At the DFT (r2SCAN) level, rhombohedral Ca3La2 (R-3m, rhombohedral) shows a volume of 41.7 Å³/atom.

According to r2SCAN+rVV10, monoclinic Na2TlNpBr8 (P2/m, monoclinic) has a volume of 32.8 Å³/atom.